dried amorphous SiO2, with strained, exposed Si and 1.4 free OH per nm², C atom (in C5H13AlO; bonded to H, O and 2 C) of reacted AlMe2(OiPr) (inserted into a surface Si-O bond), coverage 0.69 per nm² by HSE06 ΔSCF on r2SCAN+rVV10 geometries (remark: not checked against measurements; one small patch, and a learned potential made the glass; the surface is metastable, as it has a lower form; other products may be lower) → chemical shift of the C 1s binding energy against C with H, O and 2 C neighbours in a free dimethylaluminium isopropoxide (DMAI) molecule 1.38 eV
clean Ru(0001) surface, C atom (bonded to 3 H and C) of intact adsorbed acetic acid, adsorbed at a surface density of 0.99 × 10¹⁴ per cm² by r2SCAN ΔSCF on r2SCAN+rVV10 geometries (remark: not checked against measurements; the hole is probably overscreened in this small cell; a charge-transfer final state, so the main line may lie higher) → C 1s CLS (reference: C bonded to 3 H and C in AcOH gas, adsorbate-free surface WF added) -0.61 eV, final-state contribution ΔE_final to the C 1s BE shift from C bonded to 3 H and C in gaseous AcOH (vacuum-referenced by adding the adsorbate-free surface's work function) -1.77 eV
monoclinic HfO₂ (-111) surface after fluorination (18.3 × 10¹⁴ F atoms/cm²), C atom (bonded to 3 H and C) of intact adsorbed EtSH, adsorbed at a surface density of 0.76 × 10¹⁴ per cm² by PBEsol ΔSCF on r2SCAN+rVV10 geometries (remark: not checked against measurements; the surface is metastable, as it has a lower form; a bond of the surface opens) → C 1s XPS chemical shift from C bound to 3 H and one C in gas-phase CH3CH2SH 0.09 eV
hydroxylated α-Al₂O₃(0001) slab carrying 15.3 bridging OH groups per square nanometer of surface, C atom (in C4H10Al; bonded to 2 H, C and Al; one of 2 alike) of the adsorbed product of the step O-H* + AlEt3 → O-AlEt2* + C2H6, adsorbed at a surface density of 0.73 × 10¹⁴ per cm² by PBEsol ΔSCF on r2SCAN+rVV10 geometries (remark: not checked against measurements; the product may have lower forms) → C 1s binding energy shift relative to C bonded to 2 H, C and Al in gas-phase triethylaluminum -1.74 eV